At the HSE06@PBE level, a (001)-oriented surface of orthorhombic NaBF4 (13.8 Å thick) shows a CBM depth below vacuum of 1.03 eV.

At the LDA level, a neutral Ni antisite on the S site (NiS) in tetragonal Ni3S4 in I4_1/amd (periodic cell with 28 atoms) shows an average DOS within approximately ±0.4 eV of the Fermi level of 0.624 states/eV per atom.